Calculated properties

LAK run on La at the position of one Al atom in amorphous Al₂O₃ between Mo(110) electrodes, in amorphous Al₂O₃, 8.5 Å from the outermost electrode layer at interface 1, site with 4 O nearest neighbours, areal density 8.9×10¹³ cm⁻² (remark: one site in one model; unstable Bader basins) finished: number of Bader electrons that the electrode gains from the defect = 0.23, Bader charge of the La atom = 2.23 e
PBEsol + non-self-consistent spin-orbit coupling on rescaled r²SCAN geometries run on CoSi [P2₁3] (remark: not checked against measurements) finished: bulk ballistic conductance per area at 300 K (along [001]) = 0.0743 ×10¹⁵ S/m²
r²SCAN-D4//ωB97X-D3(BJ) run on gas-phase dissociation isoprene → CH3C(CH2)CHCH + H, parent molecule: 2-methyl-1,3-butadiene (remark: not checked against measurements) finished: bond dissociation energy at 0 K = 4.50 eV
PW6B95-D3(BJ)//ωB97X-D3(BJ) run on addition reaction MoO₂I₂ + SiH₄ → MoO(SiH₃)(OH)I₂ in the gas phase (remark: not checked against measurements) finished: activation enthalpy at 298 K (from separated reactants, singlet path) = 164.5 kJ/mol
transition-state theory on r²SCAN+rVV10 run on β-Si₃N₄(0001) surface terminated with 6.0 OH nm⁻² and 6.0 NH nm⁻², reaction Ru(tmm)(CO)3 → Ru(tmm)(CO)2* + CO (Ru(tmm)(CO)3 = tricarbonyl(trimethylenemethane)ruthenium) at a full inhibitor layer of bis(dimethylamino)dimethylsilane (bound by SiMe2(NMe2)2 + H* → SiC4H12N* + C2H7N; 2.0 per nm²), in-plane cell area 1.50 nm², pressure of the gas 10 Pa (remark: not checked against measurements; from a constrained structure, not a true saddle; the slab has a lower form; with estimated vibrations) finished: log10 of the prefactor of the reaction from the adsorbed state in s⁻¹ (250 °C) = 13.6, log10 of the rate constant of the reaction from the adsorbed state in s⁻¹ (250 °C) = -20.5
ωB97M-V//r²SCAN+rVV10 run on α-AlF₃(01-12) with a single AlF₃ ad-unit, reaction Al(PMe3)* + PMe3(g) → Al(PMe3)2* at the added Al atom (originally bonded to 5 F), 1.92 nm^2 surface supercell (remark: not checked against measurements; a state may be metastable) finished: reaction energy of the ligand's uptake = -1.37 eV
RPBE//rev-vdW-DF2 run on CH3CCH adsorbed on Si-terminated NbSi2(10-12) (remark: the same calculation in rev-vdW-DF2 missed its lab check) finished: adsorption energy (negative if bound) = -1.76 eV, formation energy (against CH4(g) and H2(g)) = 3.21 eV
r²SCAN+rVV10 run on La-substituted wurtzite Al₀.₇₅Sc₀.₂₅N (4.17% cation-site substitution), unstressed, disorder represented by a single Al₃₄Sc₁₂La₂N₄₈ quasirandom cell finished: mean Bader charge of Al = 2.49 e, mean Bader charge of Sc = 1.88 e, mean Bader charge of La = 1.80 e, mean Bader charge of N = -2.31 e
DD-PBE0 on HSE06 geometries run on zincite (ZnO), silicon dopant on a zinc site next to a zinc-site vacancy, charge +2, spin 1, about Cs symmetry, nucleus: Zn with 4 O at 1.93 to 2.01 Å, 2.01 Å from the atom with the most spin, mean of 2 alike (remark: the isotropic part lacks core polarization) finished: isotropic ⁶⁷Zn hyperfine coupling a = -8.84 MHz, axial ⁶⁷Zn hyperfine coupling b (A∥ = a + 2b) = 1.11 MHz
r²SCAN+rVV10 run on wz-Al₀.₆₇Sc₀.₃₃N with Si and compensating vacancies on 12.5% and 4.17% of the cation lattice sites, respectively, unstressed, disorder represented by a single Al₂₄Sc₁₆Si₆N₄₈ quasirandom cell finished: mean Born effective charge of Al (perpendicular to c) = 2.66 e, mean Born effective charge of Al (along c) = 2.75 e, mean Born effective charge of Sc (perpendicular to c) = 3.04 e, mean Born effective charge of Sc (along c) = 3.28 e, mean Born effective charge of Si (perpendicular to c) = 3.28 e, mean Born effective charge of Si (along c) = 3.42 e
PBEsol at r²SCAN's lattice run on diamond cubic Si [Fd-3m], substitutional tellurium next to an interstitial hydrogen atom, charge +1, C3v symmetry, local vibrational mode: the highest of 2, mainly a stretch of Si-H finished: harmonic wavenumber (64-site cell, one k-point) = 1748 cm-1
r²SCAN+rVV10 run on BF₃/NiSi(010), clean surface, Pnma setting (b shortest), intact molecule, surface coverage 0.89 nm^-2 (remark: the thin slab distorts; the surface is metastable, as it has a lower form; at best metastable, as a reacted form is lower in r2SCAN+rVV10) finished: shortest nonbonded distance from adsorbate F to surface Ni = 2.76 Å, largest change in B-F bond length on adsorption = 0.011 Å
PBE0-D3(BJ)/SMD//B3LYP-D4 run on the aqueous cleavage of the Ge-O bond of Ge(OH)3-OSiH3 (a cluster model of SiGe's oxide) by HF with H3O⁺, 3 further explicit waters, etchant at 1 mol/L, its parts already together, associative path (remark: this method missed its lab check) finished: Gibbs energy barrier at 25 °C (largest rise from the reactants or any minimum reached first) = 40.8 kJ/mol, log10 of the Eyring rate per bond in s⁻¹ (25 °C, 1 mol/L of preassociated etchant) = 5.6
RPBE//rev-vdW-DF2 run on H_ad on Cp/Mo(110) with a Cp surface density of 2.3 nm⁻², cell cross-section 1.75 nm^2 (remark: the same calculation in rev-vdW-DF2 missed its lab check on clean surfaces) finished: formation energy (against H2(g)) = -0.54 eV
HSE06 on r²SCAN geometries run on amorphous In-Ga-Zn oxide (In:Ga:Zn = 1:2:1), O atom (bonded to 2 Ga and 1 Zn; 2.71 Å from the defect) at an O vacancy (charge 0; the missing O was bonded to 3 Ga; nearest metals Ga at 1.6 Å, Ga at 1.6 Å, Ga at 2.4 Å, Ga at 3.2 Å and Zn at 3.4 Å) (remark: such values missed their lab check; a learned potential made the glass) finished: quadrupole coupling C_Q of ¹⁷O = 5.77 MHz
detailed balance with unit sticking on r²SCAN+rVV10//rev-vdW-DF2 run on Al(N(CH₃)₂)F₂/Al₃Ti(110) (Al-terminated) (remark: the same calculation in rev-vdW-DF2 missed its lab check on binding energies) finished: log10 of the desorption rate constant in s⁻¹ (200 °C) = -10.3, log10 of the desorption rate constant in s⁻¹ (300 °C) = -5.4, log10 of the desorption rate constant in s⁻¹ (400 °C) = -1.9
RPBE on rescaled rev-vdW-DF2 geometries run on Sn_W in W(100) (site depth 1.5 Å) (remark: the same calculation in rev-vdW-DF2 missed its lab check on pure metals) finished: substitution energy (Sn taken from solid α-Sn, W returned to solid W) = 1.54 eV, segregation energy (from the like site 4.6 Å deep, negative if this site is favored) = -0.73 eV
HSE06 (relaxed in HSE06) run on N on O's site in amorphous In-Zn oxide (In:Zn = 5:1), at an O site originally bonded to In at 2.04 Å, In at 2.07 Å, In at 2.11 Å, Fermi level at the conduction band minimum, against ½N2 and ½O2 (remark: a learned potential made the glass; not checked against measurements, and a related check on crystals missed; one site in one model) finished: formation energy (charge +1) = 4.64 eV, formation energy (charge 0) = 4.71 eV, formation energy (charge -1) = 4.80 eV
PBEsol on HSE06 geometries run on InGaZnO₄ [P2/m], silicon dopant on a gallium site next to an indium-site vacancy, Ga and Zn ordered in rows, charge -1, spin 1/2, on the In site with 6 O at a mean 2.19 Å, about C1 symmetry, nucleus: In with 6 O at 2.13 to 2.23 Å, 5.1 Å from the atom with the most spin (remark: the isotropic part lacks core polarization) finished: isotropic ¹¹⁵In hyperfine coupling a = -9.01 MHz, axial ¹¹⁵In hyperfine coupling b (A∥ = a + 2b) = 0.29 MHz
r²SCAN+rVV10 run on B2H6 adsorbed on amorphous SiO2 with 4.1 OH per nm², coverage 0.69 per nm², intact (remark: this method missed its lab check; one small patch, and a learned potential made the glass; the surface is metastable, as it has a lower form) finished: adsorption energy (negative if bound) = -0.39 eV
ωB97M-V/SMD//B3LYP-D4 run on the first transition state in the aqueous cleavage of the Si-N bond of Si(NH2)2F-NHSiH3 (a cluster model of silicon nitride) by water (helped by HF), 3 further explicit waters, etchant at 1 mol/L, associative path; at this point: Si-O forms finished: Si-N Wiberg bond order (bond to the leaving group) = 0.82, intrinsic atomic orbital charge on the central Si = 1.86 e, intrinsic atomic orbital charge on the leaving N = -1.20 e, Si-O Wiberg bond order (forming bond) = 0.15
ωB97M-V//ωB97X-D3(BJ) run on gaseous PtF⁻, anion of: platinum monofluoride finished: ground-state spin multiplicity = 1
harmonic transition-state theory on RPBE//rev-vdW-DF2 run on reaction Ir(cod)* + O* → Ir(cyclo[CCH2CH2CHCHCH2CH2CH])* + OH* on Ir(211), cod: 1,5-cyclooctadiene finished: log10 of the forward rate constant in s⁻¹ (200 °C, per site at unit coverages) = 1.7, log10 of the forward rate constant in s⁻¹ (300 °C, per site at unit coverages) = 3.6, log10 of the forward rate constant in s⁻¹ (400 °C, per site at unit coverages) = 5.0, log10 of the backward rate constant in s⁻¹ (300 °C, per site at unit coverages) = 1.5
r2SCAN meta-GGA run on amorphous phase of In-Ga-Zn-O with 1:3:6 cation stoichiometry, Ga atom (bonded to 5 O; to 4 O without the defect; 2.81 Å from the defect) at interstitial H (charge -1; as a hydroxyl; nearest metals Zn at 2.4 Å, Zn at 2.5 Å, Ga at 2.8 Å, Ga at 2.9 Å and Zn at 2.9 Å) (remark: such values missed their lab check; a learned potential made the glass; it may ionize in a larger cell; metals trap two of the electrons, and in HSE06 such forms are almost never as stable as charge +1) finished: quadrupole coupling C_Q of ⁷¹Ga = -10.8 MHz, field-gradient asymmetry η = 0.62
B3LYP-D4/C-PCM run on first transition state in the aqueous cleavage of the Si-O bond of Si(NH2)3-OSiH3 (a cluster model of silicon oxynitride) by water (helped by H3PO4), 3 further explicit waters, etchant at 1 mol/L, associative path; at this point: Si-O forms finished: Si-O distance (bond to the leaving group) = 1.657 Å, magnitude of the imaginary frequency = 99 cm-1, Si-O distance (forming bond) = 2.305 Å, angle between the forming bond and the bond to the leaving group = 175 degrees
r²SCAN+rVV10 run on free-standing (111) slab of monoclinic (P21/c) Hf₀.₅Zr₀.₅O₂ with 8 cation layers, layered Hf/Zr ordering, 4 adsorbed H₂O per face, 49 Å² surface cell (remark: not checked against measurements; sensitive to the arrangement of H) finished: mean cation Bader charge in cation layer 7 (counted from the face with the higher vacuum level) = 2.66 e, mean cation Bader charge in cation layer 8 (counted from the face with the higher vacuum level) = 2.67 e
B2GP-PLYP-D3(BJ)//ωB97X-D3(BJ) run on gaseous GaMe3(SMe2), name: (dimethyl sulfide)trimethylgallium (remark: not checked against measurements) finished: vertical ionization energy = 8.77 eV, adiabatic ionization energy = 7.69 eV, adiabatic electron affinity (the anion is in loosely held pieces) = 0.14 eV
a collision-limit estimate on ωB97M-V//PBE0-D3(BJ) run on the gas-phase reaction MgCp(SiMe3) → MgCp + SiMe3 (remark: not checked against measurements) finished: log10 of an upper bound on the high-pressure rate constant in s⁻¹ (200 °C) = -10.4, log10 of an upper bound on the high-pressure rate constant in s⁻¹ (300 °C) = -5.5, log10 of an upper bound on the high-pressure rate constant in s⁻¹ (400 °C) = -2.1
transition-state theory on r²SCAN+rVV10 run on clean (0001) facet of Ru, bis(cyclopentadienyl)nickel adsorbed, in-plane cell area 1.01 nm², pressure of the gas 10 Pa (remark: crowded by its periodic images; the adsorbed molecule has a nearly broken bond) finished: log10 of the equilibrium fractional coverage by the intact molecule, ignoring reactions (250 °C) = 0.0
transition-state theory on RPBE with r²SCAN+rVV10's prefactor run on Cu/Cu(100), single adatom at a close-packed step with alternating Cu and Mg edge atoms (remark: the same calculation in r2SCAN+rVV10 missed its lab check on barriers; the adatom is metastable, as it's lower once it enters or rearranges the surface; the added element's arrangement is assumed) finished: rate per path of hopping along the step's foot (25 °C) = 150000 s⁻¹, rate per path of hopping along the step's foot (100 °C) = 4.6e+06 s⁻¹, rate per path of hopping along the step's foot (250 °C) = 2.3e+08 s⁻¹, rate per path of hopping along the step's foot (400 °C) = 2e+09 s⁻¹
DFT-LDA run on (La, Al) co-substituted perovskite SrTiO₃ (1 La on Sr sites and 1 Al on Ti sites per 4 formula units), lowest arrangement found, (111) film clamped to the lattice of SrRuO3, space group P1, pseudocubic axes a ≤ b ≤ c, single domain at 0 K and fixed strain (remark: the same calculation in r2SCAN+rVV10 missed its lab check; functionals disagree on how polar it is; for one orientation of the dopants; the cell is polar, so this may be a frozen ferroelectric's response; omits the quantum motion that keeps real SrTiO3 non-polar) finished: lowest principal static permittivity = 60.7, middle principal static permittivity = 98.7, highest principal static permittivity = 183
HSE06 ΔSCF on r²SCAN geometries run on a-GaZnO (Ga:Zn = 1:1), O atom (of a hydroxyl; neighbours Ga at 1.85 Å (which has 4 O), Zn at 2.03 Å (4 O), Zn at 2.47 Å (3 O); H at 0.977 Å; 0.98 Å from the defect) at interstitial H (charge -1; as a hydroxyl; nearest metals Ga at 2.5 Å, Ga at 2.5 Å, Zn at 2.5 Å, Zn at 2.6 Å and Zn at 2.8 Å) (remark: a learned potential made the glass; metals trap two of the electrons, and in HSE06 such forms are almost never as stable as charge +1; without the cell's charged background, about 0.2 eV higher per unit of positive charge) finished: core-level O 1s binding-energy shift (relative to its element's mean in the defect-free film) = 0.86 eV